First-principles data

1. OH-terminated amorphous SiO2 (4.1 OH nm⁻²), etch step (*O)SiF3 + MeOH(g) → *OH + SiF3(OCH3)(g) (MeOH breaking the last Si-O back bond; once the site has reacted with 2 HF), Si site with initial Si-F bond lengths of 1.56, 1.57 and 1.57 Å and Si-O of 1.60 Å, cleavage of the 1.60 Å bond, 1.45 nm² surface cell: transition-state theory on RPBE//r²SCAN+rVV10 (remark: r2SCAN+rVV10 missed its lab check on barriers; one patch of a glass that a learned potential made; one site of one small amorphous model; the surface is metastable, as it has a lower form) log10 of the rate of crossing the barrier in s⁻¹ (from the gas at 1 Torr, per free site, 25 °C) -16.4, log10 of the rate of crossing the barrier in s⁻¹ (from the gas at 1 Torr, per free site, 250 °C) -8.9, log10 of the rate of crossing the barrier in s⁻¹ (from the gas at 1 Torr, per free site, 600 °C) -4.8
2. clean Si(001)-2×1, calculated in a cell of four dimers, reaction Si2H6(g) → Si2H5* + H* (dissociative adsorption) at the two atoms of one dimer (bare Si and bare Si), slab model with a 1.18 nm² lateral cell: transition-state theory on r²SCAN+rVV10 (remark: this method missed its lab check on barriers) log10 of the rate of crossing the barrier in s⁻¹ (from the gas at 1 Torr, per free site, 400 °C) 4.2, log10 of the rate of crossing the barrier in s⁻¹ (from the gas at 1 Torr, per free site, 600 °C) 3.5, log10 of the rate of crossing the barrier in s⁻¹ (from the gas at 1 Torr, per free site, 800 °C) 3.2, log10 of the rate of crossing the barrier in s⁻¹ (from the gas at 1 Torr, per free site, 1000 °C) 2.9, log10 of the rate constant of crossing the barrier in s⁻¹ (from the adsorbed state, 400 °C) 11.4, log10 of the rate constant of crossing the barrier in s⁻¹ (from the adsorbed state, 600 °C) 11.5